| compound | system | functional | remark | result |
|---|---|---|---|---|
| monoclinic ZrO2(010) between TiN(001) electrodes | model's 3 Zr atoms bonded to six O and one N in the monoclinic ZrO2(010) in a stack | PBEsol on r2SCAN geometries | atoms' shifts narrowly missed their lab check; one small model of the interface; the stack has a lower, rebuilt form; the stack's own moments are left out; the shift's zero is unsure by a few tenths of an eV | mean initial-state Zr 3d binding-energy shift (relative to the mean line 3 to 5.5 Å from the metal in the monoclinic ZrO2(010)) -0.12 eV; lowest initial-state Zr 3d binding-energy shift (relative to the mean line 3 to 5.5 Å from the metal in the monoclinic ZrO2(010)) -0.15 eV; highest initial-state Zr 3d binding-energy shift (relative to the mean line 3 to 5.5 Å from the metal in the monoclinic ZrO2(010)) -0.09 eV |
| orthorhombic Hf0.5Zr0.5O2 between W(001) electrodes | model's 20 Zr atoms bonded to seven O in the orthorhombic Hf0.5Zr0.5O2 in a stack | PBEsol on r2SCAN geometries | atoms' shifts narrowly missed their lab check; one small model of the interface; the shift's zero is unsure by a few tenths of an eV | mean initial-state Zr 3d binding-energy shift (relative to the mean line 3 to 5.5 Å from the metal in the orthorhombic Hf0.5Zr0.5O2) 0.10 eV; lowest initial-state Zr 3d binding-energy shift (relative to the mean line 3 to 5.5 Å from the metal in the orthorhombic Hf0.5Zr0.5O2) -0.36 eV; highest initial-state Zr 3d binding-energy shift (relative to the mean line 3 to 5.5 Å from the metal in the orthorhombic Hf0.5Zr0.5O2) 0.45 eV |
| TiN(111)/Hf0.5Zr0.5O2/TiN(111) heterostructure with an orthorhombic Hf0.5Zr0.5O2 layer | model's 3 Zr atoms bonded to five O in the orthorhombic Hf0.5Zr0.5O2 in a stack | PBEsol on r2SCAN geometries | atoms' shifts narrowly missed their lab check; one small model of the interface; the stack's own moments are left out; the shift's zero is unsure by a few tenths of an eV | mean initial-state Zr 3d binding-energy shift (relative to the mean line 3 to 5.5 Å from the metal in the orthorhombic Hf0.5Zr0.5O2) -1.55 eV; lowest initial-state Zr 3d binding-energy shift (relative to the mean line 3 to 5.5 Å from the metal in the orthorhombic Hf0.5Zr0.5O2) -1.63 eV; highest initial-state Zr 3d binding-energy shift (relative to the mean line 3 to 5.5 Å from the metal in the orthorhombic Hf0.5Zr0.5O2) -1.45 eV |